Computed values

* BaSrAgAuO4 [P-1, triclinic]: DFT (PBEsol) (remark: doubtful) static dielectric constant κ 17.4
* titanium orthosilicate [I4_1/a, tetragonal], constrained to the ZrSiO4 lattice: DFT (r2SCAN) static dielectric constant κ 36.5 [measured: Ti0.5Si0.5O2 (alloy): static permittivity 23 (sol-gel film calcined at 600 C, 0.5 kHz to 13 MHz, approximate)]
* yttrium fluorosulfide [Pnma, orthorhombic], -3% (001) biaxial strain, out-of-plane dimension fixed: DFT (PBEsol) static dielectric constant κ 11.3
* Cs4Cd2Se3S [Cm, monoclinic]: DFT (PBEsol) static dielectric constant κ 9.6